DFT results

bixbyite indium oxide, pair made of Zn on the In site and Ge on the In site, charge +1, spin 1/2, on the In site with 6 O at a mean 2.18 Å and the In site with 6 O at a mean 2.19 Å, about C1 symmetry, nucleus: In with 6 O at 2.11 to 2.27 Å, 2.27 Å from the atom with the most spin by DD-PBE0 on HSE06 geometries (remark: a lower, rearranged state exists; the isotropic part lacks core polarization) → isotropic ¹¹⁵In hyperfine coupling a -82.7 MHz, axial ¹¹⁵In hyperfine coupling b (A∥ = a + 2b) -1.41 MHz